Simulation summary

formula, symmetry, system, method, result
Fe2 Si1 V1(1 1 0) slab, "Fm-3m, #225", -, DFT (r2SCAN), vacuum work function 4.63 eV
In5SnSb3Te, C2221, (101) surface, r²SCAN+rVV10, surface energy per unit area 0.52 J m⁻²